amorphous multicomponent oxide with In, Ga and Zn cations in a mole ratio of 5:1:6, O atom (bonded to 2 In and 1 Zn; 2.51 Å from the defect) at an O vacancy (charge +2; the missing O was bonded to 3 In; nearest metals In at 2.3 Å, In at 2.5 Å, In at 3.0 Å, In at 3.2 Å and In at 3.3 Å) / LAK on r2SCAN geometries (remark: such values missed their lab check; a learned potential made the glass; includes a lasting rearrangement of the glass) / nuclear quadrupole coupling constant C_Q of ¹⁷O: 5.21 MHz
low-density amorphous InGaZnO<sub>4</sub> (4.75 g/cm³), O atom (bonded to 1 In, 1 Ga and 2 Zn at 1.93 to 2.15 Å), pristine structure from quench run 4 / HSE06 on r2SCAN geometries (remark: such values missed their lab check; a learned potential made the glass) / nuclear quadrupole coupling constant C_Q of ¹⁷O: 2.06 MHz
amorphous multicomponent oxide with In, Ga and Zn cations in a mole ratio of 3:1:2, O atom (bonded to 4 In; 2.60 Å from the defect) at an O vacancy holding one H (charge -1; as H on metal; the missing O was bonded to 4 In; nearest metals In at 1.9 Å, In at 2.0 Å, In at 2.3 Å, In at 2.3 Å and Ga at 3.5 Å) / HSE06 on r2SCAN geometries (remark: such values missed their lab check; a learned potential made the glass; metals trap two of the electrons, and in HSE06 such forms are almost never as stable as charge +1; the sign means little, as η is near 1) / nuclear quadrupole coupling constant C_Q of ¹⁷O: -1.95 MHz
amorphous multicomponent oxide with In, Ga and Zn cations in a mole ratio of 4:2:3, O atom (bonded to 4 In at 2.09 to 2.22 Å), pristine structure from quench run 5 / HSE06 on r2SCAN geometries (remark: such values missed their lab check; a learned potential made the glass) / nuclear quadrupole coupling constant C_Q of ¹⁷O: 2.63 MHz
amorphous In-Ga oxide (In:Ga = 1:1), O atom (bonded to 3 In and 1 Ga at 1.84 to 2.41 Å), defect-free, quenched sample 4 / LAK on r2SCAN geometries (remark: such values missed their lab check; a learned potential made the glass) / nuclear quadrupole coupling constant C_Q of ¹⁷O: -2.07 MHz
amorphous multicomponent oxide with In, Ga and Zn cations in a mole ratio of 3:1:1, O atom (bonded to 3 In and 1 Ga; 2.72 Å from the defect) at interstitial H (charge -1; as H on metal; nearest metals In at 1.8 Å, In at 2.2 Å, Ga at 2.9 Å, In at 3.0 Å and Zn at 3.7 Å) / DFT (r2SCAN) (remark: such values missed their lab check; a learned potential made the glass; usually not the lowest form at this charge; includes a lasting rearrangement of the glass) / nuclear quadrupole coupling constant C_Q of ¹⁷O: 1.86 MHz / asymmetry parameter η of the electric field gradient tensor: 0.33
amorphous In-Ga-Zn oxide (In:Ga:Zn = 2:1:2), O atom (bonded to 2 In, 1 Ga and 1 Zn; 3.00 Å from the defect) at interstitial H (charge -1; as a hydroxyl; nearest metals Ga at 2.3 Å, In at 2.4 Å, Zn at 2.7 Å, In at 2.7 Å and Zn at 2.8 Å) / DFT (r2SCAN) (remark: such values missed their lab check; a learned potential made the glass; it may ionize in a larger cell; metals trap two of the electrons, and in HSE06 such forms are almost never as stable as charge +1) / nuclear quadrupole coupling constant C_Q of ¹⁷O: -1.91 MHz / asymmetry parameter η of the electric field gradient tensor: 0.85
amorphous In-Zn oxide (In:Zn = 1:5), O atom (bonded to 1 In and 3 Zn; 2.01 Å from the defect) at an O vacancy holding two H (charge +2; as one H on metal and a hydroxyl; the missing O was bonded to 1 In and 3 Zn; nearest metals Zn at 1.9 Å, Zn at 2.2 Å, In at 2.3 Å, Zn at 2.8 Å and Zn at 3.1 Å) / HSE06 on r2SCAN geometries (remark: such values missed their lab check; a learned potential made the glass) / nuclear quadrupole coupling constant C_Q of ¹⁷O: -2.60 MHz
amorphous In-Ga oxide (In:Ga = 3:1), O atom (bonded to 4 In; 3.55 Å from the defect) at interstitial H (charge +1; as a hydroxyl; nearest metals Ga at 2.4 Å, In at 2.5 Å, Ga at 2.5 Å, In at 2.6 Å and In at 3.3 Å) / LAK on r2SCAN geometries (remark: such values missed their lab check; a learned potential made the glass) / nuclear quadrupole coupling constant C_Q of ¹⁷O: 2.26 MHz
amorphous multicomponent oxide with In, Ga and Zn cations in a mole ratio of 1:3:6, O atom (bonded to 1 Ga and 3 Zn at 1.91 to 1.98 Å), pristine structure from quench run 3 / DFT (r2SCAN) (remark: such values missed their lab check; a learned potential made the glass; the sign means little, as η is near 1) / nuclear quadrupole coupling constant C_Q of ¹⁷O: 1.81 MHz / asymmetry parameter η of the electric field gradient tensor: 0.91
amorphous multicomponent oxide with In, Ga and Zn cations in a mole ratio of 1:3:2, O atom (bonded to 2 Ga and 1 Zn; 3.66 Å from the defect) at an O vacancy holding one H (charge +1; as H on metal; the missing O was bonded to 1 In and 2 Ga; nearest metals Ga at 1.9 Å, Ga at 1.9 Å, In at 2.7 Å, Zn at 3.4 Å and In at 3.5 Å) / HSE06 on r2SCAN geometries (remark: such values missed their lab check; a learned potential made the glass) / nuclear quadrupole coupling constant C_Q of ¹⁷O: 5.70 MHz
amorphous multicomponent oxide with In, Ga and Zn cations in a mole ratio of 10:1:1, O atom (bonded to 4 In at 2.20 to 2.44 Å), pristine structure from quench run 2 / DFT (r2SCAN) (remark: such values missed their lab check; a learned potential made the glass; the sign means little, as η is near 1) / nuclear quadrupole coupling constant C_Q of ¹⁷O: 2.63 MHz / asymmetry parameter η of the electric field gradient tensor: 0.91